First-principles data

Formula	Symmetry	System	Method	Remark	Result
Sc2FeAg	#123	-	PBEsol+DMFT	-	max. long-lived d moment (PM state) 0.167 μ_B; maximum instantaneous local moment of a d shell 1.678 μ_B; quasiparticle mass enhancement 1.123
Fe2Si	P-3m1	-	PBEsol+DMFT	-	max. long-lived d moment (PM state) 2.298 μ_B; maximum instantaneous local moment of a d shell 2.572 μ_B
Cs2VF4	I4/mmm	(100) surface, 4.2 Å film	PBEsol+DMFT	not the ground state	max. long-lived d moment (PM state) 2.962 μ_B; maximum instantaneous local moment of a d shell 2.995 μ_B
RuSn2	I4/mcm	Os substituting for Ru, 12.5% Os	PBEsol+DMFT	-	max. long-lived d moment (PM state) 0.129 μ_B; maximum instantaneous local moment of a d shell 1.455 μ_B
VNiPtSi3	#24	-	PBEsol+DMFT	-	max. long-lived d moment (PM state) 0.750 μ_B; maximum instantaneous local moment of a d shell 2.033 μ_B; quasiparticle mass enhancement 1.503
iron(III) arsenate	#5	Mn_Fe center, 1 of 4 replaced	PBEsol+DMFT	-	max. long-lived d moment (PM state) 4.681 μ_B; maximum instantaneous local moment of a d shell 4.712 μ_B
Ni3Si	Pm-3m	Fe substituting for Si, 1 in 8	PBEsol+DMFT	-	max. long-lived d moment (PM state) 2.734 μ_B; maximum instantaneous local moment of a d shell 2.905 μ_B
Ti2IrRhCo2Al2	P-4m2	Fe substituting for Co (site 1 of 2), 1 in 8	PBEsol+DMFT	-	max. long-lived d moment (PM state) 0.617 μ_B; maximum instantaneous local moment of a d shell 1.704 μ_B
TlPdF3	#221	In_Tl center, 1 of 8 replaced	PBEsol+DMFT	-	max. long-lived d moment (PM state) 1.821 μ_B; maximum instantaneous local moment of a d shell 1.866 μ_B
Fe13Ge3	#221	-	PBEsol+DMFT	-	max. long-lived d moment (PM state) 2.419 μ_B; maximum instantaneous local moment of a d shell 2.649 μ_B
Hf3Ru4Fe	#123	neutral V_Fe center, 32-atom supercell	PBEsol+DMFT	-	max. long-lived d moment (PM state) 2.913 μ_B; maximum instantaneous local moment of a d shell 3.073 μ_B
chalcopyrite cadmium tin diphosphide	#122	Mn_Cd center, 1 of 8 replaced	PBEsol+DMFT	-	max. long-lived d moment (PM state) 4.669 μ_B; maximum instantaneous local moment of a d shell 4.707 μ_B
Sc3Zr3MnAs2	P31m	neutral Mn-on-Sc antisite, 27-atom cell	PBEsol+DMFT	-	max. long-lived d moment (PM state) 3.474 μ_B; maximum instantaneous local moment of a d shell 3.651 μ_B
ScRu2P2	#139	-	PBEsol+DMFT	-	max. long-lived d moment (PM state) 0.027 μ_B; maximum instantaneous local moment of a d shell 1.427 μ_B; quasiparticle mass enhancement 1.065
ZrCoPt2	-	(100)-oriented film, ~8 Å slab cut parallel to {110} of the tetragonal parent structure, with Ir occupying the outermost Co sites	PBEsol+DMFT	-	max. long-lived d moment (PM state) 0.765 μ_B; maximum instantaneous local moment of a d shell 1.593 μ_B; quasiparticle mass enhancement 1.491
Ti3Ga2O	#213	Hg_Ga center, 1 of 8 replaced	PBEsol+DMFT	-	max. long-lived d moment (PM state) 0.146 μ_B; maximum instantaneous local moment of a d shell 1.604 μ_B
thortveitite-type Sc2Ge2O7	C2/m	Cu substituting for Ge, 1 in 8	PBEsol+DMFT	-	max. long-lived d moment (PM state) 0.079 μ_B; maximum instantaneous local moment of a d shell 0.842 μ_B
Zr2CrIr2CuAl2	#115	neutral V_Ir center (site 2 of 2), 32-atom supercell	PBEsol+DMFT	-	max. long-lived d moment (PM state) 3.415 μ_B; maximum instantaneous local moment of a d shell 3.670 μ_B
LaMnTiGe2	#119	-	PBEsol+DMFT	-	max. long-lived d moment (PM state) 2.250 μ_B; maximum instantaneous local moment of a d shell 2.860 μ_B
CrRu2Be	Fm-3m	-	PBEsol+DMFT	-	max. long-lived d moment (PM state) 0.234 μ_B; maximum instantaneous local moment of a d shell 1.911 μ_B; quasiparticle mass enhancement 1.234
Co2IrNi3GeSi5	#25	-	PBEsol+DMFT	-	max. long-lived d moment (PM state) 0.352 μ_B; maximum instantaneous local moment of a d shell 1.370 μ_B; quasiparticle mass enhancement 1.494
Fe3PtPdNi3	#99	-	PBEsol+DMFT	-	max. long-lived d moment (PM state) 2.643 μ_B; maximum instantaneous local moment of a d shell 2.831 μ_B
SrRu2SiP	#107	-	PBEsol+DMFT	-	max. long-lived d moment (PM state) 0.070 μ_B; maximum instantaneous local moment of a d shell 1.405 μ_B
Fe6AlGe	P-6m2	-	PBEsol+DMFT	-	max. long-lived d moment (PM state) 1.582 μ_B; maximum instantaneous local moment of a d shell 2.239 μ_B
MgGaVS3Se	#8	-	PBEsol+DMFT	-	max. long-lived d moment (PM state) 2.028 μ_B; maximum instantaneous local moment of a d shell 2.328 μ_B
full-Heusler FeCo2Ge	-	Al_Co center, 1 of 16 replaced	PBEsol+DMFT	-	max. long-lived d moment (PM state) 2.559 μ_B; maximum instantaneous local moment of a d shell 2.748 μ_B
VMo2TaS8	#156	neutral Ta_Mo center (site 2 of 2), 36-atom supercell	PBEsol+DMFT	-	max. long-lived d moment (PM state) 0.510 μ_B; maximum instantaneous local moment of a d shell 1.818 μ_B
Mg2Co4AsP3	#38	-	PBEsol+DMFT	-	max. long-lived d moment (PM state) 0.190 μ_B; maximum instantaneous local moment of a d shell 1.342 μ_B; quasiparticle mass enhancement 1.360
Ag2Cr3TaS8	R-3m	-	PBEsol+DMFT	-	max. long-lived d moment (PM state) 3.135 μ_B; maximum instantaneous local moment of a d shell 3.344 μ_B
C15 TaCr2	-	Mo_Cr center, 1 of 16 replaced	PBEsol+DMFT	-	max. long-lived d moment (PM state) 0.234 μ_B; maximum instantaneous local moment of a d shell 1.976 μ_B
Zr2FeAl3	#194	-	PBEsol+DMFT	not the ground state	max. long-lived d moment (PM state) 0.790 μ_B; maximum instantaneous local moment of a d shell 1.942 μ_B
Hf3Rh2NiGa3	#157	-	PBEsol+DMFT	-	max. long-lived d moment (PM state) 0.038 μ_B; maximum instantaneous local moment of a d shell 1.229 μ_B